First-principles data

Q: What does mBEEF give for the $\mathrm{Co_{Ir}}$ defect (4-fold site) in AlIr$_{5}$Mg$_{2}$B$_{2}$ (space group P4/mbm) (1 in 20) (remark: doubtful: it includes the strain energy of another functional's geometry)?
A: The substitution energy is 0.33 eV.